Computed values

According to scalar-relativistic Hartree-Fock, the Cr + Sr system (two neutral atoms in free space) (lowest unrestricted SCF solution located) (remark: unlike r2SCAN's) has a net number of unpaired spins (1.8 Å apart) of 6, a net number of unpaired spins (2 Å apart) of 6 and a net number of unpaired spins (2.2 Å apart) of 6.
According to ωB97M-V/SMD//B3LYP-D4, the second transition state in the aqueous cleavage of the Ge-H bond of GeH(SiH3)F-H (a cluster model of SiGe) by F⁻ (3 further explicit waters, etchant at 1 mol/L, associative path; at this point: Ge-F forms, Ge-H breaks and 2 H transfers) has a Ge-H Wiberg bond order (bond to the leaving group) of 0.36, an intrinsic atomic orbital charge on the central Ge of 0.93 e and an intrinsic atomic orbital charge on the leaving H of -0.28 e.
According to HISS, Se_O in monoclinic hafnium(IV) oxide (P21/c) (at the O site with 3 Hf neighbors (average distance 2.08 Å), spin moment 0 μB in the +4 charge state and 1 μB in the +3 charge state, with the +4 charge state in a metastable structure) (remark: it has rearranged away from the named sites; one charge is never the lowest (negative U); the host also self-traps holes; such barriers missed their lab check, and real ones can be far lower) has a classical capture barrier from the configuration-coordinate curves (hole capture at charge +3) of 0.02 eV and a Marcus capture barrier (hole capture at charge +3) of 0.01 eV.
According to HSE06 on r2SCAN geometries, an O atom (bonded to 1 Ga and 2 Zn; 2.99 Å from the defect) (the lower in coupling of 2 such) at an O vacancy holding one H (charge -1; as H on metal; the missing O was bonded to 2 Ga and 2 Zn; nearest metals Zn at 1.9 Å, Ga at 2.1 Å, Ga at 2.1 Å, Zn at 2.2 Å and Zn at 3.2 Å) in amorphous oxide of Ga and Zn in the atomic ratio 1:1 (remark: such values missed their lab check; a learned potential made the glass; metals trap two of the electrons, and in HSE06 such forms are almost never as stable as charge +1; the sign means little, as η is near 1) has a quadrupole coupling C_Q of ¹⁷O of -4.86 MHz.
According to CCSD(T) with measured sublimation enthalpies, the reaction Mo(N(CH3)2)4(g) + 4 HI(g) → Mo(s) + 2 CH3NCH2(g) + 4 CH3I(g) + 2 NH3(g) has a reaction enthalpy at 298 K of -1.13 eV.
According to B2GP-PLYP-D3(BJ)//ωB97X-D3(BJ), the gas-phase dissociative ionization e⁻ + SnMe3(OSiMe3) → SnMe3 + OSiMe3⁺ (rearranged) + 2 e⁻ (remark: not checked against measurements) has a thermochemical threshold energy at 0 K of 10.35 eV.
According to transition-state theory on HSE06-D3(BJ)//r2SCAN+rVV10 with a ωB97M-V cluster correction, the reaction O-Si(OEt)3* + H → O-Si(OEt)2(OCHMe)* + H2 (hydrogen abstraction by a radical; following O-H* + Si(OEt)4 → O-Si(OEt)3* + EtOH; the grafted Si is bonded to one O of the surface) on α-cristobalite SiO2(101) surface with 4.9 single silanol groups/nm² (1.63 nm² supercell) (remark: not checked against measurements) has a log10 of the rate of crossing the barrier in s⁻¹ (from the gas at 1 Torr, per free site, 100 °C) of 1.9, a log10 of the rate of crossing the barrier in s⁻¹ (from the gas at 1 Torr, per free site, 200 °C) of 2.7, a log10 of the rate of crossing the barrier in s⁻¹ (from the gas at 1 Torr, per free site, 300 °C) of 3.3 and a log10 of the rate of crossing the barrier in s⁻¹ (from the gas at 1 Torr, per free site, 400 °C) of 3.7.
According to PBE0-D3(BJ), the gas-phase reaction GaMe2(NH2) → GaMe2 + NH2 has a Ga-N distance to the leaving ligand in the reactant of 1.816 Å, a total Wiberg-Mayer bond order to the leaving ligand of 1.05, a relaxed force constant of the bond that breaks of 359 N/m, a Bader charge on the leaving ligand in the reactant of -0.58 e and an electronic dissociation energy to unrelaxed fragments of 402 kJ/mol.
At the ωB97M-V//ωB97X-D3(BJ) level, the dissociation of TaO⁻ into Ta and O⁻ in the gas phase (remark: not checked against measurements; unsure, as CCSD(T) disagrees; includes a large, rough spin-orbit shift; an atom's spin-orbit lowering may be too small) shows a dissociation energy at 0 K of 7.00 eV.
At the HSE06 on r2SCAN geometries level, an O atom (bonded to 1 Ga and 3 Zn; 2.81 Å from the defect) at interstitial H (charge -1; as a hydroxyl; nearest metals Ga at 2.4 Å, Zn at 2.5 Å, Zn at 2.6 Å, Zn at 2.7 Å and Ga at 2.9 Å) in amorphous In-Ga-Zn oxide (In:Ga:Zn = 1:3:6) (remark: such values missed their lab check; a learned potential made the glass; metals trap two of the electrons, and in HSE06 such forms are almost never as stable as charge +1; includes a lasting rearrangement of the glass) shows a quadrupole coupling C_Q of ¹⁷O of 2.08 MHz.
According to CCSD(T)//PBE0-D3(BJ), the gas-phase reaction TaCl4(StBu) → TaCl4(SH) + Me2C=CH2 (remark: not checked against measurements) has a reaction enthalpy at 298 K of 73.4 kJ/mol.
According to r2SCAN+rVV10, CH2 on the bare NiAl(110) surface (non-dissociative adsorption, θ = 1.08 nm⁻²) has a shortest bond from adsorbate C to surface Al of 2.07 Å, a shortest bond from adsorbate C to surface Ni of 1.98 Å and a largest change in C-H bond length on adsorption of 0.039 Å.